First-principles data

Compound, Symmetry, Method, Cell parameter a [Å], Length of lattice vector b [Å], c [Å]
Sn2Pt2S7Te, Cm, HSE, 12.47, 7.309, 7.371